First-principles data

- low-density amorphous InGaZnO4 (5.24 g/cm³), O atom (bonded to 1 In, 2 Ga and 1 Zn; to 2 Ga and 1 Zn without the defect; 2.77 Å from the defect) at an O vacancy (charge +2; the missing O was bonded to 2 In and 1 Zn; nearest metals In at 2.0 Å, In at 2.1 Å, Zn at 2.3 Å, Ga at 3.1 Å and Zn at 3.2 Å): HSE06 on r2SCAN geometries (remark: such values missed their lab check; a learned potential made the glass; includes a lasting rearrangement of the glass; the sign means little, as η is near 1) quadrupole coupling C_Q of ¹⁷O -2.38 MHz